RbZnP (P-6m2, No. 187) by r²SCAN => lattice parameter along the a axis 4.077 Å, c-axis lattice parameter 5.441 Å
rubidium iodate (Pmn21, No. 31), substitutional P impurity at the O site (P_O) (2-fold site), 1-in-24 replacement by HSE => lattice parameter along the a axis 6.494 Å, b 4.785 Å, c-axis lattice parameter 6.607 Å, mean nearest-neighbor distance dNN of the dopant site 2.366 Å, relative variation of the volume per atom 6.890 %
In6N3PAs2 (P3m1, No. 156), substitutional Zn impurity at the In site (Zn_In) (site 1 of 6), 1-in-18 replacement by r²SCAN => lattice parameter along the a axis 3.831 Å, c-axis lattice parameter 19.53 Å, ⟨d⟩ from the doped site to its 4 NNs 2.236 Å, relative variation of the volume per atom -2.006 %
Hf2Ti2N3 (C2/m) by r²SCAN => lattice parameter along the a axis 10.55 Å, b 3.137 Å, c-axis lattice parameter 5.269 Å, crystal density 9.777 g/cm^3, mean nearest-neighbour (NN) spacing 2.116 Å, conventional unit cell angle β 105.5 °
AgCu2PS4 (I-42m, No. 121), substitutional Hg impurity at the Cu site (Hg_Cu), 1-in-8 replacement by r²SCAN => lattice parameter along the a axis 5.544 Å, c-axis lattice parameter 9.965 Å, ⟨d⟩ from the doped site to its 4 NNs 2.660 Å, relative variation of the volume per atom 3.904 %
Ta4InC2As (P-6m2) by r²SCAN => lattice parameter along the a axis 3.250 Å, c-axis lattice parameter 13.04 Å
K3Sb2 (C2/c), Sr substituting for K (14-fold site), 1 in 18 by r²SCAN => lattice parameter along the a axis 9.165 Å, b 9.566 Å, c-axis lattice parameter 9.168 Å, ⟨d⟩ from the doped site to its 14 NNs 3.965 Å, relative variation of the volume per atom -1.454 %
Rh2Al5 (P63/mmc), Ag substituting for Rh (9-fold site), 1 in 8 by r²SCAN => lattice parameter along the a axis 7.973 Å, c-axis lattice parameter 7.797 Å, ⟨d⟩ from the doped site to its 9 NNs 2.584 Å, relative variation of the volume per atom 1.381 %
Mn5Ge, film with its surfaces parallel to the (100) planes, thickness t ≈ 7 Å by GGA-PBEsol (remark: doubtful) => lattice parameter along the a axis 3.692 Å, b 9.720 Å, mean nearest-neighbour (NN) spacing 2.358 Å, thickness between the outermost atoms 6.026 Å
wurtzite gallium nitride (P63mc, No. 186), substitutional As impurity at the Ga site (As_Ga), 1-in-18 replacement by r²SCAN => lattice parameter along the a axis 3.182 Å, c-axis lattice parameter 5.272 Å, ⟨d⟩ from the doped site to its 4 NNs 2.151 Å, relative variation of the volume per atom 1.604 %
Ba2BiTaO6 (R-3, No. 148), substitutional Mo impurity at the Bi site (Mo_Bi), 1-in-4 replacement by r²SCAN => lattice parameter along the a axis 6.015 Å, c-axis lattice parameter 14.62 Å, ⟨d⟩ from the doped site to its 6 NNs 2.187 Å, relative variation of the volume per atom -3.202 %
Na2BSO4F3 (P-1, No. 2), substitutional N impurity at the O site (N_O) (site 2 of 4), x_N = 6.25% by HSE => lattice parameter along the a axis 6.692 Å, b 6.662 Å, c-axis lattice parameter 6.712 Å, mean nearest-neighbor distance dNN of the dopant site 1.537 Å, relative variation of the volume per atom 0.545 %
Ba2Cu2PAs (Amm2, No. 38) by GGA-PBEsol => lattice parameter along the a axis 9.166 Å, b 4.219 Å, c-axis lattice parameter 7.319 Å, crystal density 5.957 g/cm^3, mean nearest-neighbour (NN) spacing 2.729 Å, mean separation ⟨d⟩ between arsenic and its 3 closest neighbors 2.438 Å
CaF2-type nickel disilicide, substitutional Ti impurity at the Si site (Ti_Si), 1-in-16 replacement by r²SCAN => lattice parameter along the a axis 5.408 Å, ⟨d⟩ from the doped site to its 4 NNs 2.381 Å, relative variation of the volume per atom 1.024 %
Si5CGe4 (P1), As substituting for Ge (site 4 of 4), 1 in 12 by r²SCAN => lattice parameter along the a axis 3.788 Å, b 5.269 Å, c-axis lattice parameter 9.993 Å, mean nearest-neighbor distance dNN of the dopant site 2.018 Å, relative variation of the volume per atom 0.094 %
Al3P2As (P21) by r²SCAN => lattice parameter along the a axis 3.911 Å, b 6.428 Å, c-axis lattice parameter 10.35 Å
SrPd4Ag (F-43m, No. 216), substitutional Zr impurity at the Sr site (Zr_Sr), 1-in-4 replacement by r²SCAN => lattice parameter along the a axis 7.560 Å, ⟨d⟩ from the doped site to its 16 NNs 3.080 Å, relative variation of the volume per atom -2.285 %
CaCuPtO4 (Imma, No. 74), substitutional Ag impurity at the Cu site (Ag_Cu), 1-in-4 replacement by r²SCAN => lattice parameter along the a axis 6.055 Å, b 6.258 Å, c-axis lattice parameter 9.677 Å, ⟨d⟩ from the doped site to its 4 NNs 2.227 Å, relative variation of the volume per atom 2.385 %
Sc5Te2 (Cmcm, No. 63) by r²SCAN => lattice parameter along the a axis 4.204 Å, b 36.68 Å, c-axis lattice parameter 4.181 Å
BaMgSiS4 (P21/m, No. 11), substitutional Al impurity at the Mg site (Al_Mg), 1-in-4 replacement by HSE => lattice parameter along the a axis 6.113 Å, b 6.788 Å, c-axis lattice parameter 8.415 Å, ⟨d⟩ from the doped site to its 5 NNs 2.630 Å, relative variation of the volume per atom 0.211 %
Cu2NiO3 (Pmmn, No. 59) by r²SCAN (remark: not the ground state) => lattice parameter along the a axis 3.988 Å, b 9.348 Å, c-axis lattice parameter 3.150 Å, crystal density 6.611 g/cm^3, mean nearest-neighbour (NN) spacing 1.934 Å, shortest interatomic distance 1.900 Å
Au5SiSb (P4/mmm), Ga substituting for Au (12-fold site), 1 in 20 by r²SCAN => lattice parameter along the a axis 4.310 Å, c-axis lattice parameter 7.107 Å, ⟨d⟩ from the doped site to its 12 NNs 3.037 Å, relative variation of the volume per atom 0.345 %
HfTiCu (P4/mmm, No. 123), substitutional Zr impurity at the Hf site (Zr_Hf), 1-in-8 replacement by r²SCAN => lattice parameter along the a axis 3.068 Å, c-axis lattice parameter 10.79 Å, ⟨d⟩ from the doped site to its 12 NNs 2.959 Å, relative variation of the volume per atom 0.275 %
Be4FeSi (F-43m), Re substituting for Fe, 12.5% Re by r²SCAN => lattice parameter along the a axis 5.846 Å, ⟨d⟩ from the doped site to its 16 NNs 2.480 Å, relative variation of the volume per atom 1.887 %
Ca2MgZn4Al3 (C222), Si substituting for Al (5-fold site), 1 in 9 by GGA-PBEsol => lattice parameter along the a axis 5.926 Å, b 5.943 Å, c-axis lattice parameter 11.07 Å, ⟨d⟩ from the doped site to its 5 NNs 2.478 Å, relative variation of the volume per atom -0.873 %
LaTa6Sn6 (P6/mmm, No. 191) by r²SCAN => lattice parameter along the a axis 5.790 Å, c-axis lattice parameter 9.617 Å
Zr4PtCu (P4/mmm, No. 123) by r²SCAN => lattice parameter along the a axis 3.308 Å, c-axis lattice parameter 10.83 Å
Ta2CrS6 (C2/m) by rVV10 => lattice parameter along the a axis 15.48 Å, b 3.428 Å, c-axis lattice parameter 7.154 Å
CsRb2Ag3Bi2 (R-3m, No. 166), substitutional Hg impurity at the Ag site (Hg_Ag), 1-in-12 replacement by r²SCAN => lattice parameter along the a axis 6.522 Å, c-axis lattice parameter 23.69 Å
ordered ZnS0.25Te0.75 (Cm, No. 8), substitutional Al impurity at the Zn site (Al_Zn) (site 4 of 4), x_Al = 6.25% by r²SCAN => lattice parameter along the a axis 13.89 Å, b 4.226 Å, c-axis lattice parameter 7.313 Å, ⟨d⟩ from the doped site to its 4 NNs 2.571 Å, relative variation of the volume per atom 1.109 %
HfTiTaPd (P4mm, No. 99) by r²SCAN => lattice parameter along the a axis 3.230 Å, c-axis lattice parameter 6.765 Å
FeCo3Al4 (P4/mmm), Pd substituting for Co (site 2 of 2), 1 in 12 by GGA-PBEsol => lattice parameter along the a axis 2.840 Å, c-axis lattice parameter 11.38 Å, ⟨d⟩ from the doped site to its 8 NNs 2.536 Å, relative variation of the volume per atom 1.515 %